Q: What does r2SCAN molecular dynamics give for a recoiling O atom in SiO2 (α-quartz structure, bonded to 2 Si, 180-atom cell at 0 K, kicked about 3° off [11-20], 22° from pointing at a bonded neighbour, on a line that passes 0.3 Å from the O atom 4.9 Å ahead, one trajectory after a recoil of 39.1 eV)?
A: The excess potential energy over the defect-free crystal at t = 27.45 fs is 21.02 eV, the excess potential energy over the defect-free crystal at t = 41.8 fs is 26.49 eV, the excess potential energy over the defect-free crystal at t = 63.34 fs is 26.93 eV, the excess potential energy over the defect-free crystal at t = 93.04 fs is 24.51 eV, the excess potential energy over the defect-free crystal at t = 138.47 fs is 22.63 eV and the excess potential energy over the defect-free crystal at t = 207.78 fs is 21.76 eV.

Task: estimate the transition-state theory on rev-vdW-DF2//r2SCAN+rVV10 result for HfCl4 adsorbed on a full inhibitor layer of methanesulfonic acid (bound by MeSO3H + NH2* → CH3SO3* + NH3; 3.4 per nm²), less one molecule per cell, on amorphous Si$_{3}$N$_{4}$ film surface with NH$_{2}$ and NH site densities of 4.3 and 4.3 nm⁻², respectively (A = 1.16 nm², P = 10 Pa) (remark: not checked against measurements; a better pose may have been missed; one patch of a glass that a learned potential made; the slab has a lower form; with estimated vibrations).
Answer: log10 θ$_{mol}$,eq (fractional, non-reactive) at 250 °C -3.8

Task: estimate the RPBE//r2SCAN+rVV10 result for the removal of one surface atom as HfF4(g) on rearranged fluorinated monoclinic HfO$_{2}$($\bar{1}$11) with surface F, after 2-for-1 replacement of oxygen by fluorine (3.1 O replaced per nm²) (periodic surface cell, 1.31 nm² in area) (remark: not checked against measurements; a rebuilt layer, which a real surface needn't reach; an upper bound).
Answer: removal energy at the easiest site found, with any ligands taken from the surface 0.46 eV

Q: What does r2SCAN+rVV10 on r2SCAN geometries give for the recoil ejection of Si from the surface of bare Si(100), with buckled dimers (p(2×2)) (kick 50° from the outward normal at a random open azimuth to the Si atom, which has 3 Si-Si bonds to the surface and is outermost, 1.18 nm² cell at 0 K) (remark: the same calculation in r2SCAN missed its lab check on differences between elements' cohesive energies)?
A: The unrelaxed removal energy of neutral Si (all atoms fixed) is 6.47 eV.

Q: What does r2SCAN+rVV10 give for a free-standing Hf$_{0.5}$Zr$_{0.5}$O$_{2}$ slab (parent phase: antipolar orthorhombic Pbca, orientation: (010), cation layers: 6) (10.0 x 5.2 x 5.1 Å reference cell for hkl, interleaved Hf and Zr planes, uncovered surfaces) (remark: not checked against measurements; the k-mesh can miss a band edge)?
A: The EA (bulk band edge, higher-vacuum-level surface) is 4.63 eV and the bulk-based EA of the surface with the lower E$_{vac}$ is 3.73 eV.

Q: What does transition-state theory on optB88-vdW//r2SCAN+rVV10 give for the reaction Hf(NMe2)4 → C8H23HfN4* + H* (by C-H scission; Hf(NMe2)4 = tetrakis(dimethylamido)hafnium) at a full inhibitor layer of hexanethiol (bound by HexSH → C6H13S* + ½ H2; 6.1 per nm²), less one molecule per cell, on bare Cu(111) (1.48 nm² cell, gas at 10 Pa) (remark: not checked against measurements; a structure isn't fully relaxed; a surface atom is drawn up, over an unknown barrier; from a constrained structure, not a true saddle; includes a rearrangement of the surface; the final products' energy is unknown; the inhibitors move aside, over an unknown barrier; with estimated vibrations)?
A: The log10 of the net turnover frequency in s⁻¹ at 150 °C, neglecting competing reactions is -29.7, the log10 of the net turnover frequency in s⁻¹ at 250 °C, neglecting competing reactions is -25.0 and the log10 of the net turnover frequency in s⁻¹ at 350 °C, neglecting competing reactions is -21.9.

Q: What does harmonic transition-state theory on rev-vdW-DF2 give for the reaction SiH3SiHSiH3* → SiH3SiH* + SiH3* on Si/Ti-terminated C54-TiSi2(131) (axes a < b < c) (remark: this method missed its lab check on barriers; an adsorbate has partly split; the saddle has no imaginary mode on a rigid slab; the barrier may be too low, as DFT didn't follow the whole path)?
A: The log10 k$_{b}$ (s⁻¹ per site, unit coverages) at 300 °C is 4.7.

Q: What does r2SCAN give for a Ga atom (bonded to 5 O; 2.60 Å from the defect) at interstitial H (charge -1; as a hydroxyl; nearest metals Ga at 2.6 Å, Ga at 2.6 Å, Zn at 3.1 Å, Zn at 3.1 Å and Zn at 3.2 Å) in melt-quenched amorphous InGaZnO$_{4}$ (quench rate 3 K/ps) (remark: such values missed their lab check; a learned potential made the glass; metals trap two of the electrons, and in HSE06 such forms are almost never as stable as charge +1; includes a lasting rearrangement of the glass)?
A: The C_Q(⁷¹Ga) is 28.2 MHz and the asymmetry η$_{Q}$ of the quadrupole coupling tensor is 0.27.

Q: What does HSE06 on r2SCAN geometries give for an O atom (bonded to 3 In; 1.69 Å from the defect) at interstitial H (charge +1; as a hydroxyl; nearest metals In at 2.6 Å, In at 2.6 Å, In at 2.8 Å, In at 2.9 Å and In at 3.1 Å) in amorphous In-Ga-Zn-O (In:Ga:Zn = 3:1:1) (remark: such values missed their lab check; a learned potential made the glass)?
A: The nuclear quadrupole coupling constant C_Q of ¹⁷O is 4.23 MHz.

Q: What does rev-vdW-DF2 give for Cu in place of one Rh atom 2.3 Å below the Al/Rh-terminated RhAl(110) surface (remark: this method missed its lab check on pure metals)?
A: The formation energy of substitutional Cu on the Rh site (referenced to the elemental solids) is 1.56 eV and the segregation energy E$_{seg}$ with respect to the same type of site at a depth of 4.3 Å (negative if this site is favoured) is -0.42 eV.

Task: estimate the ωB97M-V//ωB97X-D3(BJ) result for the gas-phase DEA reaction ScCl$_{3}$(CO) + e⁻ → ScCl$_{2}$(CO) + Cl⁻ (remark: not checked against measurements; unsure, as CCSD(T) disagrees).
Answer: thermochemical reaction threshold ΔE(0 K) 1.19 eV

Task: estimate the transition-state theory with Eckart tunneling on PBE0-D3(BJ)//ωB97X-D3(BJ) result for the gas-phase ligand exchange Pt(acac)2 + BH3 → PtH(acac) + BH2OC(CH3)(CHC(CH3)(O)) (acac: acetylacetonate) (remark: not checked against measurements; the pair may be trapped as a complex).
Answer: log₁₀ of the rate coefficient in cm³ molecule⁻¹ s⁻¹ at 100 °C in the high-pressure limit -17.1, log₁₀ of the rate coefficient in cm³ molecule⁻¹ s⁻¹ at 200 °C in the high-pressure limit -16.3, log₁₀ of the rate coefficient in cm³ molecule⁻¹ s⁻¹ at 300 °C in the high-pressure limit -15.7 and log₁₀ of the rate coefficient in cm³ molecule⁻¹ s⁻¹ at 400 °C in the high-pressure limit -15.3

Task: estimate the G0W0 from r2SCAN + r2SCAN relaxation energies result for an As-on-O substitution (As$_\text{O}$) in sapphire (Al$_{2}$O$_{3}$) (remark: the host's gap may be too narrow; not converged with the cell's size; not checked against measurements).
Answer: donor level (+/0) above E$_{v}$ 4.54 eV and acceptor level (0/-) above E$_{v}$ 5.45 eV

Task: estimate the scalar-relativistic r2SCAN result for a two-atom system of uncharged C and Ta in free space (lowest-lying state found, measured from the free-atom dissociation limit) (remark: not checked against measurements).
Answer: interaction potential at an internuclear distance of 0.2 Å 6994.0 eV, interaction potential at an internuclear distance of 0.25 Å 4251.1 eV, interaction potential at an internuclear distance of 0.3 Å 2767.6 eV, interaction potential at an internuclear distance of 0.35 Å 1868.1 eV, interaction potential at an internuclear distance of 0.4 Å 1291.6 eV and interaction potential at an internuclear distance of 0.45 Å 915.6 eV

Q: What does ωB97M-V//ωB97X-D3(BJ) give for the gas-phase dissociative electron attachment e⁻ + CaF2 → CaF⁻ + F (remark: not checked against measurements)?
A: The thermochemical reaction threshold ΔE(0 K) is 5.05 eV.

Task: estimate the a collision-limit estimate on ωB97M-V//PBE0-D3(BJ) result for the gas-phase reaction IrCp(CO)2 → Ir(CO)2 + Cp (remark: not checked against measurements; spin-orbit coupling is treated only roughly).
Answer: upper bound on log10(k∞/s⁻¹) at 200 °C -23.1, upper bound on log10(k∞/s⁻¹) at 300 °C -15.7 and upper bound on log10(k∞/s⁻¹) at 400 °C -10.5

Task: estimate the RPBE//rev-vdW-DF2 result for formation of cyclo[CH$_{2}$CH$_{2}$CH$_{2}$CH$_{2}$CH$_{2}$CH$_{2}$CHCH]* and H* from cyclo[CH$_{2}$CH$_{2}$CH$_{2}$CH$_{2}$CH$_{2}$CH$_{2}$CH$_{2}$CH]* on the Ru(0001) facet (remark: the top lies below the separated reactants or products).
Answer: activation barrier relative to the adsorbed reactant -0.13 eV

Q: What does r2SCAN give for F at the coincidence interface of Rh(111) with N-terminated TiN(111) (one solute atom per 1.00 nm², matched at 16:13 surface cells, rotated by 13.9°, TiN strained by -0.4% and -0.4%) (remark: not checked against measurements; an idealized interface, with no sites tried inside the TiN; a lower, rearranged form isn't counted)?
A: The minimum segregation energy over all sites, relative to a substitutional site in bulk Rh (negative if bound) is -1.72 eV.

Task: estimate the harmonic transition-state theory on RPBE//rev-vdW-DF2 result for the surface reaction CHC(O)O_ads → CO$_{2}$_ads + CH_ads over Rh(211).
Answer: 200 °C forward rate constant, log10(k/s⁻¹) 5.2, 300 °C forward rate constant, log10(k/s⁻¹) 6.6, 400 °C forward rate constant, log10(k/s⁻¹) 7.6 and log10 k$_{b}$ (s⁻¹ per site, unit coverages) at 300 °C 1.6

Task: estimate the harmonic transition-state theory on r2SCAN+rVV10//rev-vdW-DF2 result for CH$_{2}$CH* → CH$_{2}$C* + H* on Ir(111) (remark: the same calculation in rev-vdW-DF2 missed its lab check on barriers).
Answer: 200 °C forward rate constant, log10(k/s⁻¹) 13.0, 300 °C forward rate constant, log10(k/s⁻¹) 13.1, 400 °C forward rate constant, log10(k/s⁻¹) 13.1 and log10 k$_{b}$ (s⁻¹ per site, unit coverages) at 300 °C 6.8

Task: estimate the PBE0-D3(BJ) result for gaseous SiCpCl3.
Answer: shortest centre–ligand Si–C bond length 1.872 angstrom, longest Si–C distance from central atom to ligand 3.561 angstrom, shortest centre–ligand Si–Cl bond length 2.028 angstrom, longest Si–Cl distance from central atom to ligand 2.041 angstrom, intrinsic atomic orbital (IAO) charge of the central Si atom 1.16 e and q(Si) of the central atom from Bader analysis 2.89 e

Task: estimate the ωB97M-V//ωB97X-D3(BJ) result for gaseous CoO(OH)2⁻ (anion of: dihydroxooxocobalt).
Answer: lowest-energy spin multiplicity 5

Q: What does HSE06 give for interstitial N next to interstitial N in wurtzite GaN (P63mc) (charge +1, spin 1/2, about C1 symmetry, nucleus: Ga with 4 N at 1.93 to 1.95 Å, 2.85 Å from the atom with the most spin) (remark: the isotropic part lacks core polarization)?
A: The smallest-magnitude principal value of the ⁶⁹Ga hyperfine tensor is 76.5 MHz, the middle principal value of A(⁶⁹Ga) by magnitude is 77.2 MHz and the largest-magnitude principal value of the ⁶⁹Ga hyperfine tensor is 96.8 MHz.

Q: What does ωB97M-V/SMD//B3LYP-D4 give for the aqueous reaction SiH(OH)(CH3)(SiH3) + H2O → Si(OH)2(CH3)(SiH3) + H2 (undissociated molecules at 1 mol/L in pure water, no explicit solvent) (remark: checked against only a few measurements)?
A: The change in Gibbs energy on reaction at 25 °C is -84.1 kJ mol⁻¹ and the E$_{el}$(products) − E$_{el}$(reactants) is -72.4 kJ mol⁻¹.